Simulation summary

(110)-oriented aluminum with 4.4 × 10¹⁴ chlorine atoms/cm² added to its bare surface, recoil ejection of Al from the surface, outward normal recoil of Al (7 Al-Al, 2 Al-Cl surface bonds, depth 2.12 Å below the top atom), cell area 0.90 nm², 0 K by r2SCAN molecular dynamics (remark: this method missed its lab check on differences between elements' cohesive energies; it probably has to squeeze past another atom) -> recoil energy threshold 9.89 eV, threshold recoil energy as a multiple of the removal energy without relaxation 2.39
second transition state in the aqueous cleavage of the Si-O bond of Si(OSiH3)3-OSiH3 (a cluster model of SiO2) by two HF, 3 further explicit waters, etchant at 1 mol/L, its parts already together, associative path; at this point: H transfer by ωB97M-V/SMD//B3LYP-D4 -> Wiberg bond order between the central Si and the leaving O 0.68, IAO charge on the central Si atom 1.90 e, q_IAO(leaving O) -1.00 e
bilayer of H-WSeTe (Se-W-Te from the bottom) on H-WSeTe (Te-W-Se from the bottom) with its upper layer shifted 5/12 of the cell's long diagonal from AbA AcA stacking, sites lettered from the bottom, anions in capitals, AbA BaB is at 1/3 by r2SCAN+rVV10 (remark: not checked against measurements) -> relative energy with respect to AbA BaB stacking 10.33 meV per unit cell, interlayer distance between facing atomic planes 3.285 angstrom
an extra W atom in amorphous HfAl2O5, charge +3, mean over cells' lowest sites by r2SCAN (remark: a learned potential made the glass) -> Bader partial charge of tungsten 1.95 e, net magnetic moment (spin) 1 μ_B